First-principles data

Q: What does r2SCAN give for Mg on the Ga site (site 1 of 3) in Ga3Al2Sb5 (space group No. 8) (16.7% Mg)?
A: The a-axis lattice constant is 14.47 Å, the unit-cell parameter b is 4.366 Å, the unit-cell edge length c is 10.72 Å, the average of the 4 shortest interatomic distances from the doping site is 2.765 Å and the change in cell volume per atom is 1.395 %.

Q: What does PBEsol give for Rh substituting for V in Ta2VO6 (space group P42/mnm) (1 in 4) (remark: not the ground state)?
A: The a-axis lattice constant is 4.780 Å, the unit-cell edge length c is 8.988 Å, the average of the 6 shortest interatomic distances from the doping site is 2.136 Å and the change in cell volume per atom is 0.631 %.

Q: What does PBE give for ZrTaC2 (space group No. 166)?
A: The a-axis lattice constant is 3.233 Å and the unit-cell edge length c is 15.94 Å.

Task: estimate the PBEsol result for S on the As site in Ga4SbAs3 (space group No. 215) (8.33% S).
Answer: a-axis lattice constant 5.807 Å, average of the 4 shortest interatomic distances from the doping site 2.499 Å and change in cell volume per atom 0.391 %

Q: What does PBEsol give for Pb2CGe (space group No. 160)?
A: The a-axis lattice constant is 4.047 Å and the unit-cell edge length c is 20.96 Å.

Task: estimate the PBE result for Sn2GeSeTe2 (space group No. 156).
Answer: a-axis lattice constant 4.336 Å, unit-cell edge length c 11.05 Å, calculated density 5.947 g/cm³, avg. NN distance rNN 2.943 Å and minimum atomic pair distance r_min 2.890 Å

As measured, BN (P63mc) has a = 2.55, c = 4.213 Å (w-BN, 298 K, X-ray structural analysis) and a density of 3.49 g/cm³ (wurtzite, 296 K).
Task: estimate the PBE result for w-BN (space group No. 186).
Answer: a-axis lattice constant 2.554 Å, unit-cell edge length c 4.222 Å, calculated density 3.457 g/cm³, avg. NN distance rNN 1.567 Å and minimum atomic pair distance r_min 1.567 Å

Task: estimate the PBE result for Al on the Si site (site 2 of 3) in SnSiGe2 (space group No. 156) (1 in 9).
Answer: a-axis lattice constant 4.188 Å, unit-cell edge length c 20.49 Å, average of the 4 shortest interatomic distances from the doping site 2.543 Å and change in cell volume per atom 0.248 %

Q: What does LDA give for Ta on the Mo site in CaMoO4 (space group No. 88) (10% Ta)?
A: The a-axis lattice constant is 5.140 Å, the unit-cell edge length c is 11.02 Å, the average of the 4 shortest interatomic distances from the doping site is 1.861 Å and the change in cell volume per atom is -0.162 %.

Task: estimate the PBEsol result for Zr on the Nb site in TaNbAsP (space group No. 44) (1 in 9).
Answer: a-axis lattice constant 3.358 Å, unit-cell parameter b 3.404 Å, unit-cell edge length c 11.49 Å, average of the 6 shortest interatomic distances from the doping site 2.605 Å and change in cell volume per atom 0.819 %

Q: What does PBE give for Ge on the Ga site (next to 8 Ga, 3 W and 1 Zr) in ZrWGa6 (space group No. 12) (16.7% Ge)?
A: The a-axis lattice constant is 9.518 Å, the unit-cell parameter b is 4.046 Å, the unit-cell edge length c is 7.545 Å, the average of the 12 shortest interatomic distances from the doping site is 2.865 Å and the change in cell volume per atom is 1.466 %.

Q: What does PBEsol give for Al substituting for Ga (6-fold site) in Ru3Ga4 (space group P-1) (under -0.5% of biaxial strain in the (100) plane, 1 in 20)?
A: The a-axis lattice constant is 4.047 Å, the unit-cell parameter b is 5.072 Å, the unit-cell edge length c is 6.191 Å, the average of the 6 shortest interatomic distances from the doping site is 2.627 Å and the change in cell volume per atom is -0.028 %.